Relaxed structures from a DFT study of Si on Al's site in AlAs (F-43m)

They can include metastable forms, forms that only their symmetry keeps from distorting, and reference structures, such as a clean host or a free molecule. Many lattices were held, and may come from another functional. Learned potentials proposed many of the starting structures, and made any amorphous part.

A supercell with the defect (31 Al, 32 As and 1 Si atoms, charge +1), relaxed in HSE06:
64
Lattice="0 0 11.3573 0 11.3574 0 -11.3574 0 0" pbc="T T T"
Al 0.001 -0.001 0
Al -2.843 2.844 0.004
Al -11.355 5.679 0
Al -5.678 5.678 0.001
Al -8.511 8.512 0.009
Al -5.679 11.355 0
As -9.938 1.422 1.409
As -4.25 1.42 1.428
As -7.099 4.261 1.418
As -1.419 4.25 1.428
As -9.941 7.111 1.433
As -4.261 7.099 1.418
As -7.11 9.942 1.432
As -1.422 9.938 1.408
Al -8.519 0.031 2.841
Al -11.327 2.841 2.838
Al -5.675 2.844 2.835
Al -8.514 5.683 2.836
Al -2.844 5.675 2.835
Al -5.683 8.514 2.836
Al -0.031 8.52 2.841
Al -2.841 11.327 2.837
As -7.087 1.422 4.257
As -1.384 1.385 4.294
As -9.938 4.27 4.257
As -4.25 4.25 4.259
As -7.111 7.111 4.26
As -1.421 7.088 4.256
As -4.27 9.938 4.256
As -9.975 9.976 4.3
Al -8.518 2.838 5.647
Al -2.837 8.519 5.647
Al -5.678 -0.001 5.68
Si -0.002 0.003 5.677
Al -2.841 2.841 5.709
Al -5.679 5.679 5.681
Al 0.001 5.679 5.679
Al -8.515 8.516 5.713
As -9.975 1.38 7.061
As -4.27 1.423 7.098
As -7.11 4.247 7.095
As -1.422 4.271 7.098
As -9.934 7.086 7.102
As -4.246 7.111 7.094
As -7.085 9.935 7.102
As -1.379 9.976 7.06
Al -2.838 0.032 8.517
Al -5.683 2.843 8.522
Al -0.031 2.839 8.517
Al -8.511 5.67 8.524
Al -2.843 5.684 8.522
Al -11.323 8.516 8.52
Al -5.669 8.512 8.524
Al -8.516 11.323 8.52
As -7.111 1.419 9.925
As -1.421 1.422 9.948
As -9.941 4.247 9.925
As -4.26 4.261 9.937
As -7.097 7.097 9.939
As -1.418 7.112 9.925
As -4.246 9.942 9.925
As -9.934 9.935 9.95
Al -8.514 2.843 11.353
Al -2.843 8.514 11.353

A supercell with the defect (31 Al, 32 As and 1 Si atoms, charge +1), relaxed in PBEsol:
64
Lattice="0 0 11.3573 0 11.3574 0 -11.3574 0 0" pbc="T T T"
Al -11.356 -0.001 0
Al -2.844 2.844 0.003
Al -11.354 5.68 -0.001
Al -5.678 5.678 0.001
Al -8.51 8.511 0.01
Al -5.679 11.354 -0.001
As -9.938 1.422 1.408
As -4.251 1.421 1.428
As -7.099 4.261 1.418
As -1.42 4.251 1.428
As -9.941 7.111 1.434
As -4.261 7.099 1.418
As -7.111 9.942 1.433
As -1.422 9.939 1.407
Al -8.52 0.031 2.842
Al -11.327 2.841 2.837
Al -5.675 2.844 2.834
Al -8.514 5.683 2.835
Al -2.844 5.675 2.834
Al -5.683 8.514 2.835
Al -0.031 8.521 2.842
Al -2.841 11.328 2.837
As -7.086 1.422 4.257
As -1.387 1.387 4.291
As -9.938 4.271 4.257
As -4.251 4.251 4.258
As -7.111 7.111 4.259
As -1.421 7.087 4.256
As -4.271 9.939 4.256
As -9.972 9.973 4.299
Al -8.519 2.837 5.647
Al -2.836 8.52 5.647
Al -5.679 -0.001 5.68
Si -0.003 0.004 5.676
Al -2.841 2.842 5.708
Al -11.356 5.679 5.679
Al -5.679 5.68 5.682
Al -8.515 8.515 5.714
As -9.972 1.381 7.063
As -4.271 1.423 7.098
As -7.11 4.246 7.094
As -1.422 4.272 7.097
As -9.933 7.084 7.102
As -4.245 7.112 7.094
As -7.083 9.934 7.103
As -1.38 9.973 7.063
Al -2.837 0.032 8.516
Al -5.683 2.844 8.522
Al -0.031 2.838 8.515
Al -8.51 5.669 8.525
Al -2.843 5.684 8.522
Al -11.322 8.516 8.52
Al -5.668 8.511 8.525
Al -8.515 11.322 8.521
As -7.111 1.419 9.925
As -1.421 1.423 9.949
As -9.941 4.246 9.925
As -4.261 4.261 9.937
As -7.097 7.097 9.939
As -1.418 7.112 9.924
As -4.245 9.942 9.925
As -9.933 9.934 9.952
Al -8.514 2.843 11.353
Al -2.843 8.514 11.352

A supercell with the defect (31 Al, 32 As and 1 Si atoms, charge +1), relaxed in RPBE:
64
Lattice="0 0 11.3573 0 11.3574 0 -11.3574 0 0" pbc="T T T"
Al 0.001 -0.001 -0.001
Al -2.844 2.844 0.003
Al -11.354 5.68 -0.001
Al -5.678 5.678 0.001
Al -8.51 8.511 0.01
Al -5.679 11.355 -0.001
As -9.938 1.422 1.408
As -4.251 1.42 1.428
As -7.099 4.261 1.418
As -1.42 4.251 1.428
As -9.941 7.111 1.433
As -4.261 7.099 1.418
As -7.11 9.942 1.433
As -1.422 9.939 1.407
Al -8.519 0.031 2.841
Al -11.328 2.842 2.837
Al -5.675 2.844 2.834
Al -8.514 5.683 2.835
Al -2.844 5.675 2.834
Al -5.683 8.514 2.835
Al -0.03 8.52 2.841
Al -2.842 11.328 2.836
As -7.086 1.421 4.257
As -1.389 1.389 4.289
As -9.938 4.271 4.257
As -4.251 4.251 4.259
As -7.111 7.111 4.26
As -1.421 7.087 4.256
As -4.271 9.938 4.256
As -9.97 9.971 4.296
Al -8.519 2.838 5.648
Al -2.837 8.52 5.647
Al -5.679 -0.001 5.68
Si -0.003 0.004 5.676
Al -2.842 2.842 5.708
Al -5.679 5.68 5.681
Al 0.001 5.679 5.679
Al -8.515 8.515 5.713
As -9.97 1.383 7.065
As -4.271 1.423 7.098
As -7.11 4.246 7.094
As -1.422 4.271 7.098
As -9.933 7.084 7.102
As -4.245 7.111 7.094
As -7.084 9.934 7.102
As -1.382 9.971 7.065
Al -2.837 0.031 8.517
Al -5.683 2.844 8.522
Al -0.03 2.839 8.516
Al -8.51 5.669 8.525
Al -2.843 5.684 8.522
Al -11.322 8.516 8.52
Al -5.669 8.511 8.525
Al -8.515 11.323 8.521
As -7.111 1.419 9.925
As -1.421 1.422 9.949
As -9.941 4.246 9.925
As -4.261 4.261 9.937
As -7.097 7.097 9.939
As -1.418 7.111 9.925
As -4.245 9.942 9.925
As -9.934 9.934 9.952
Al -8.514 2.844 11.353
Al -2.843 8.514 11.352
